Calculated properties

crystal  space group  functional  result
Ag2AuSn  P3m1  r²SCAN  density 11.28 g/cm³; mean distance to the nearest neighbour 2.905 Å; lattice constant a 3.074 Å; lattice constant c 9.558 Å; mean distance from the Au site to its 12 nearest neighbours 3.014 Å
triclinic C14H14N4Se4  P-1, no. 2  r2SCAN+D3(BJ)  density 2.219 g/cm³; mean distance to the nearest neighbour 1.215 Å; lattice constant a 5.054 Å; lattice constant b 9.232 Å; lattice constant c 9.572 Å; mean distance from the Se site to its first shell of neighbours 1.832 Å
monoclinic V2Se5  P2_1/m, no. 11  r2SCAN+D3(BJ)  density 5.134 g/cm³; mean distance to the nearest neighbour 2.368 Å; lattice constant a 7.741 Å; lattice constant b 4.855 Å; lattice constant c 8.572 Å; β of the conventional cell 94.16 °
monoclinic Mg3Pt2Sn4  C2/m, no. 12  r²SCAN  density 8.262 g/cm³; mean distance to the nearest neighbour 2.765 Å; lattice constant a 10.06 Å; lattice constant b 4.998 Å; lattice constant c 8.478 Å; β of the conventional cell 117.8 °